[DFT-r2SCAN] Ni₄AuAgIn₆ in P2/m, monoclinic, neutral vacancy on the nickel sublattice (VNi) (site 2 of 4), simulation box of 36 atoms: density of states within about 0.4 eV of the Fermi energy = 0.451 states/eV per atom
[PET-OMat-S (machine-learned potential)] Ba₃GeO₅ in P-43m, cubic, substitutional calcium impurity at the barium site (CaBa), 1 out of 12: substitutional energy = -0.14 eV
[PET-OMat-S (machine-learned potential)] LaMnAl₃ in R-3m, rhombohedral, substitutional magnesium impurity at the manganese site (MgMn), 1 out of 7: substitutional energy = 3.18 eV
[HISS] Tl₂ReCl₆(111) surface in Fm-3m, cubic, film thickness 22.5 Å (remark: not the ground state): maximum spin magnetic moment on a single atom = 2.176 μB
[GAM] HfZrN₂O in I4mm, tetragonal, neutral interstitial hydrogen atom (Hᵢ), vs. pure elements, 25 atoms/cell: defect formation enthalpy ΔHf = 1.49 eV
[DFT-PBEsol] HfZrCTe in P-3m1, trigonal (remark: without LO-TO splitting): highest phonon wavenumber at q = 0 (without LO–TO splitting) = 543 1/cm
[DFT-HSE06] Sn5Ge3O8 in Pmm2, Pb substituting for Sn (site 4 of 5), 1 in 10: theoretical largest gap near EF = 0.757 eV, theoretical HOMO-LUMO energy gap ΔEHL = 0.757 eV
[DFT-r2SCAN] keithconnite (Pd₂₀Te₇), substitutional zinc impurity at the palladium site (ZnPd) (site 3 of 4), 1 out of 20: unit-cell edge length a = 12.03 angstrom, cell parameter along the c axis = 11.18 angstrom, ⟨d⟩ from the doped site to its 10 NNs = 2.843 angstrom, volumetric strain based on volume per atom = 0.361 %
[HISS] In₅Sn₂Bi₄ in P2/m, monoclinic, neutral bismuth-on-indium antisite (BiIn) (site 2 of 3), simulation box of 33 atoms: density of states within about 0.4 eV of the Fermi energy = 0.420 states/eV per atom
[PET-OMat-S (machine-learned potential)] RhCu₅Al₆ in Cmmm, orthorhombic: VRH shear modulus G = 31.16 GPa, VRH Young's modulus = 86.50 GPa, Poisson's ratio (Voigt–Reuss–Hill average) = 0.388, longitudinal sound speed in the polycrystalline material = 5.298 km s⁻¹, vt (polycrystal) = 2.267 km s⁻¹, Debye temperature derived from elastic moduli = 322.0 K
[DFT-HSE06] Zr₆Ga₂Al in P-62m, hexagonal: density of states within about 0.2 eV of the Fermi energy = 0.796 states/eV per atom
[LAK] CrRu3 in P63/mmc: average volume per atom = 13.5 Å3/atom
[DFT-HSE06] Ru₃PdAl₄ in Pmmm, orthorhombic, neutral ruthenium-on-aluminum antisite (RuAl) (next to 6 Al and 8 Ru), simulation box of 32 atoms: density of states within about 0.4 eV of the Fermi energy = 0.287 states/eV per atom
[DFT (LDA)] Hf3C2N in P-3m1, (10-10) surface, 11.2 Å film: electron work function = 4.55 eV
[HSEsol] ZrTa₂Nb₃(110) surface in P4/mmm, tetragonal, film thickness 7.0 Å: electron work function = 4.80 eV
[B1WC] kesterite Cu₂ZnSnSe₄ (remark: doubtful): theoretical largest gap near EF = 0.656 eV; vs observed: band gap = 1.0 eV (tetragonal)
[DFT-r2SCAN] ScHfN₂(11-20) surface in R-3m, rhombohedral, film thickness 6.3 Å: electron work function = 3.03 eV
[DFT-PBEsol] MgSc2Ge2 in P4/mbm: density of states within about 0.2 eV of the Fermi energy = 0.344 states/eV per atom, VRH shear modulus G = 65.90 GPa, VRH Young's modulus = 157.4 GPa, c11 = 157.2 GPa, c12 = 49.46 GPa, c13 = 54.71 GPa
[DFT (LDA)] MgCuZn₂Se₄ in I-42m, tetragonal: density of states within about 0.2 eV of the Fermi energy = 0.604 states/eV per atom
[DFT-r2SCAN] Pt₅Ag₆(001) surface in C2/m, monoclinic, film thickness 13.3 Å: density of states within about 0.2 eV of the Fermi energy = 0.491 states/eV per atom
[r2SCAN50] weberite-type Ag₂CoAlF₇, neutral vacancy on the fluorine sublattice (VF) (next to 1 Al), simulation box of 44 atoms (remark: doubtful): theoretical largest gap near EF = 3.495 eV
[r2SCAN+rVV10] WMoSe₃Te in Pmm2, orthorhombic, neutral selenium self-interstitial (Seᵢ), simulation box of 24 atoms (remark: doubtful: the cells may differ in a second way, such as a distortion that only some of them made, so their differences needn't come from the stated change): max. displacement of host atoms = 1.057 angstrom
[DFT-r2SCAN] ScMn3Ni6Cu6 in R3: density of states within about 0.4 eV of the Fermi energy = 0.532 states/eV per atom, spin polarisation near the Fermi level = -16.97 %, maximum spin magnetic moment on a single atom = 3.911 μB, energy relative to the composition-weighted average of Sc₂Ni₃Cu₃ and Mn₂Ni₃Cu₃ in their R32 forms = 0.046 meV atom⁻¹
[DFT-HSE06] Cs₂SnCl₂At₂ in I4/mmm, tetragonal, substitutional fluorine impurity at the chlorine site (FCl), 1 out of 10: theoretical largest gap near EF = 2.251 eV, theoretical HOMO-LUMO energy gap ΔEHL = 2.251 eV